Simulation summary

MACE-MPA-0 (machine-learned potential) run on ordered Hf₀.₅Zr₁.₅NbVN₄ (space group P1) finished: ΔH_mix relative to Hf₂NbVN₄ (Cm) and Zr₂NbVN₄ (Cm) = 0.054 meV/atom
MACE-MPA-0 (machine-learned potential) run on ordered Hf₁.₅Zr₀.₅NbVN₄ (space group P1) finished: ΔH_mix relative to Hf₂NbVN₄ (Cm) and Zr₂NbVN₄ (Cm) = -2.953 meV/atom